Computed values

HSE06 gives the Ta5Ru3(110) surface (P4/mmm, tetragonal) (11.2 Å film) a workfunction of 4.56 eV.

PBEsol gives the Mn(0001) surface (R-3m, rhombohedral) (9.9 Å film) a workfunction of 5.11 eV. In the lab, Mn (I-43m) shows a work function of 3.8 eV (photoelectric).

r2SCAN+SOC gives the (110) surface of MoP (I41md) (7.9 Å film) a workfunction of 4.42 eV.

r2SCAN+rVV10 gives the Co2Ga2Sn(0001) surface (P-3m1, trigonal) (14.6 Å film) a workfunction of 4.88 eV.

PBEsol predicts that the Y2Co2Ga(100) surface (Cmmm, orthorhombic) (3.7 Å film) has a workfunction of 3.22 eV.

PBEsol gives the RbTmO2(11-20) surface (R-3m, rhombohedral) (3.4 Å film) a workfunction of 2.94 eV.

LDA predicts that the (001) surface of Fe6AlSi5 (Immm) (17.5 Å film) has a workfunction of 5.08 eV.

r2SCAN predicts that the (100) surface of Au8Ag3 (C2/m) (8.8 Å film) has a workfunction of 4.89 eV.

r2SCAN gives the (010) surface of Ni3Sb2As2 (P21/c) (15.9 Å film) a workfunction of 4.78 eV.

r2SCAN+rVV10 gives the Hf5CoZn4(110) surface (P4/mmm, tetragonal) (4.6 Å film) a workfunction of 4.22 eV.

r2SCAN+SOC predicts that the NbPt2(110) surface (Immm, orthorhombic) (11.4 Å film) has a workfunction of 4.93 eV.

PBEsol gives a (100) film of CrRh3 (about 8 Å thick, with Pt for the outermost Cr) a workfunction of 5.27 eV.